Simulation summary

La$_3$ZnSi$_2$ in Pnma
functional: r2SCAN meta-GGA
DOS at E$_F$: 0.47 per eV per atom

Rb$_2$Zn$_3$(P$_2$O$_7$)$_2$ in P2$_1$
functional: r2SCAN meta-GGA
number of electrons in occupied 2p states per O atom: 5.1
centroid of the occupied O 2p PDOS (E$_{VBM}$ = 0): -2.81 eV

TiNi$_4$Zn$_3$ in Pmma
functional: r2SCAN meta-GGA
DOS at E$_F$: 0.38 per eV per atom

švenekite (CaH$_4$As$_2$O$_8$)
functional: HSE06 hybrid DFT
computed energy band gap: 6.1 eV